First-principles data

We ran r2SCAN on an ordered alloy with B on 1 of 8 Ga sites in GaAs in F-43m (neutral Ga7BAs8 cell of symmetry F-43m, in shear on (111) along [11-2], other stresses relaxed) and found that its volume change (at 42% shear strain) is -4.3 %.
We ran r2SCAN on an O atom (bonded to 3 In and 1 Zn; 3.74 Å from the defect) at interstitial H (charge -1; as a hydroxyl; nearest metals In at 2.7 Å, In at 2.8 Å, Ga at 3.2 Å, In at 3.5 Å and Zn at 3.5 Å) in amorphous InGaZnO$_{4}$ quenched at 270 K/ps (remark: such values missed their lab check; a learned potential made the glass; it may ionize in a larger cell; metals trap two of the electrons, and in HSE06 such forms are almost never as stable as charge +1) and found that its quadrupole coupling C_Q of ¹⁷O is 3.20 MHz and its field-gradient asymmetry η is 0.56.
When Ir substituting for Ru at the I2 intrinsic stacking fault on (0001) in Ru in P6$_{3}$/mmc, #194 is calculated with r2SCAN (remark: this method missed its lab check), the change in the fault energy per 1% of sites (estimated for a dilute random solution) is -4.3 mJ/m².
When the reaction Al(N(CH3)2)(EtCp)* → Al(EtCp)* + N(CH3)2* on Al-terminated RuAl(100) is calculated with r²SCAN+rVV10//rev-vdW-DF2 (remark: this method puts whole depositions too far uphill), the reaction energy (each species adsorbed separately) is 0.99 eV.
We ran rev-vdW-DF2 on SiHCl$_{3}$(a) → SiCl$_{3}$(a) + H(a) on CoSi(100)-Co/Si (remark: not checked against measurements; a pose with a barely broken bond is lower) and found that its reaction energy (each species adsorbed separately) is -0.46 eV.
We ran r2SCAN on an O atom (bonded to 4 In; 3.11 Å from the defect) at interstitial H (charge +1; as a hydroxyl; nearest metals Zn at 2.2 Å, Ga at 2.5 Å, In at 2.6 Å, In at 2.9 Å and In at 2.9 Å) in amorphous 3:1:2 indium-gallium-zinc oxide (remark: such values missed their lab check; a learned potential made the glass) and found that its quadrupole coupling C_Q of ¹⁷O is 1.70 MHz and its field-gradient asymmetry η is 0.84.
When HF-assisted hydrolysis of the Si–F bond in Si(OSiH$_{3}$)$_{3}$–F (a cluster model of fluorinated SiO$_{2}$) in aqueous solution (associative attack at 1 molar etchant, with 3 more water molecules included explicitly) is calculated with r²SCAN-D4/SMD//B3LYP-D4 (remark: this method missed its lab check), the Gibbs energy barrier at 25 °C (largest rise from the reactants or any minimum reached first) is 73.3 kJ/mol and the log10 of the Eyring rate per bond in s⁻¹ (25 °C, 1 mol/L of etchant) is -0.1.
We ran LAK ΔSCF on r²SCAN geometries on an O atom (neighbours In at 2.11 Å (which has 6 O), In at 2.16 Å (6 O), In at 2.30 Å (5 O), In at 2.64 Å (6 O); 2.58 Å from the defect) at interstitial H (charge -1; as H on metal; nearest metals In at 1.8 Å, In at 2.2 Å, In at 2.5 Å, In at 3.0 Å and In at 3.1 Å) in amorphous oxide of In and Ga in the atomic ratio 3:1 (remark: not checked against measurements; a learned potential made the glass; usually not the lowest form at this charge; without the cell's charged background, about 0.2 eV higher per unit of positive charge) and found that its core-level O 1s binding-energy shift (relative to its element's mean in the defect-free film) is -0.85 eV.
We ran rev-vdW-DF2 on an ordered monolayer of the carboxylic acid C19H38O2 (R-COOH → RCOO* + ½ H2, R = octadecyl) on clean molybdenum (110) surface (Γ = 4.77 molecules nm⁻², 1/cell) (remark: this kind of calculation missed its lab check; a carboxylate has bent over, and binds through its carbon too) and found that its monolayer thickness (from the uncoated surface's top atom to the molecules', not counting H) is 20.9 Å.
When an O atom (bonded to 3 In; 2.89 Å from the defect) at interstitial H (charge +1; as a hydroxyl; nearest metals In at 2.5 Å, In at 2.6 Å, Zn at 2.8 Å, In at 3.1 Å and Ga at 3.3 Å) in amorphous 10:1:1 indium-gallium-zinc oxide is calculated with r2SCAN (remark: not checked against measurements; a learned potential made the glass; without the cell's charged background, about 0.2 eV higher per unit of positive charge; with the core hole its sign may differ), the initial-state O 1s binding-energy shift (relative to its element's mean in the defect-free film) is 0.15 eV and the initial-state O 1s binding-energy shift (relative to the same atom without the defect) is 0.12 eV.
When the gas-phase silylation SiH3N(CH3)2 + SiH4 → CH3N(CH3)SiH2SiH3 + H2 is calculated with transition-state theory with Eckart tunneling on PBE0-D3(BJ)//ωB97X-D3(BJ) (remark: not checked against measurements), the log10 of the rate constant in cm³ molecule⁻¹ s⁻¹ (100 °C, high-pressure limit) is -41.5, the log10 of the rate constant in cm³ molecule⁻¹ s⁻¹ (200 °C, high-pressure limit) is -35.7, the log10 of the rate constant in cm³ molecule⁻¹ s⁻¹ (300 °C, high-pressure limit) is -31.9 and the log10 of the rate constant in cm³ molecule⁻¹ s⁻¹ (400 °C, high-pressure limit) is -29.1.
When a C atom (in C2H6Al; bonded to 3 H and Al) of reacted AlMe3 (split into C2H6Al (on Al and N) and CH3 (on Al)) on clean AlN(10-10) surface (θ = 1.08 nm⁻²) is calculated with r²SCAN on r²SCAN+rVV10 geometries (remark: other products may be lower), the Bader charge of C (ground state) is -0.70 e, the Bader charge of C (with the core hole, counting its charge) is -1.37 e and the adsorbate's gain of Bader electrons with the core hole (which overstates the charge transfer) is 0.14.
We ran ωB97M-V/SMD//B3LYP-D4 with 12 explicit outer waters and a learned potential's vibrations on the aqueous conversion of [Ru(HO2)(OH)3(H2O)2] (octahedral, triplet, ligand bound by 1 O, protonated at O) to [Ru(HO2)(OH)3(H2O)] (trigonal bipyramidal, singlet, ligand bound by 1 O, protonated at O) (balanced by liquid water; ligand, in any protonation state: peroxide) (remark: not checked against measurements; unsure by about 10 kJ/mol) and found that its standard Gibbs energy change at 25 °C is 21.0 kJ/mol.
We ran RPBE ΔSCF on r²SCAN+rVV10 geometries on a C atom (bonded to O and 2 C, and to W of the surface; one of 2 alike) of intact adsorbed hexafluoroacetylacetone (enol) on bare W(110) surface (θ = 0.88 nm⁻²) (remark: not checked against measurements) and found that its core-level C 1s binding-energy shift (relative to C bonded to O and 2 C in gaseous Hhfac, 1.23, 1.43 and 1.54 Å from its heavy neighbours, after adding the adsorbate-free surface's work function) is -3.85 eV.
When the reaction Hf(NMe2)4 → HfC8H24N4(H)* (in which the surface's O-H bond parts, with what it took from the surface in brackets; Hf(NMe2)4 = tetrakis(dimethylamido)hafnium) at a full inhibitor layer of trimethoxy(propyl)silane (bound by Si(nPr)(OMe)3 + H* → SiC5H13O2* + CH4O; 2.5 per nm²), less one molecule per cell, on amorphous HfO$_{2}$ with 6.7 OH/nm² (1.19 nm² surface unit cell, gas-phase pressure of 10 Pa) is calculated with transition-state theory on optB88-vdW//r²SCAN+rVV10 (remark: not checked against measurements; one patch of a glass that a learned potential made; the product can fall back, so it assumes a further step that takes 1 s; with estimated vibrations), the log10 of the net rate per site in s⁻¹, ignoring competing reactions (150 °C) is -9.2, the log10 of the net rate per site in s⁻¹, ignoring competing reactions (250 °C) is -11.4 and the log10 of the net rate per site in s⁻¹, ignoring competing reactions (350 °C) is -12.9.
When a C atom (in C3H5O2; bonded to 3 H and C) of reacted EtCOOH (split into C3H5O2 (on Si) and H (on O)) on dehydrated a-SiO$_{2}$ surface carrying free OH groups (1.4 per nm²) alongside strained, exposed Si atoms (θ = 0.69 nm⁻²) is calculated with r²SCAN ΔSCF on r²SCAN+rVV10 geometries (remark: not checked against measurements; one small patch, and a learned potential made the glass; the surface is metastable, as it has a lower form; other products may be lower), the core-level C 1s binding-energy shift (relative to C bonded to 3 H and C in gaseous EtCOOH) is 0.25 eV, the initial-state part of the C 1s shift (relative to C bonded to 3 H and C in gaseous EtCOOH) is 0.86 eV and the final-state (screening) part of the C 1s shift (relative to C bonded to 3 H and C in gaseous EtCOOH) is -0.61 eV.